DFT results

r2SCAN predicts that a V_Cd^{×} center (site 6 of 8) in Cd8 S1 Se7 in P3m1 (supercell of 48 atoms) (remark: doubtful: the moment doesn't fit the electron count, so bands are partly filled on this k-mesh) has a total spin magnetic moment of the cell of 0.843 Bohr magnetons and a max. atomic spin moment ms of 0.123 Bohr magnetons. vdW-DF gives a neutral Bi vacancy in LiBaBi in P4/nmm (24-atom cell) (remark: doubtful) a total spin magnetic moment of the cell of 0.000 Bohr magnetons and a max. atomic spin moment ms of 0.000 Bohr magnetons. r2SCAN gives an O_F center (site 1 of 3) in Cs3 F6 Y1 in P-1 (1 of 18 replaced) a total spin magnetic moment of the cell of 1 Bohr magnetons and a max. atomic spin moment ms of 0.737 Bohr magnetons. WC predicts that a Cl_S center in a sheet of O6 S2 Sr1 (with 7.14% chlorine) has a total spin magnetic moment of the cell of 1 Bohr magnetons and a max. atomic spin moment ms of 0.221 Bohr magnetons.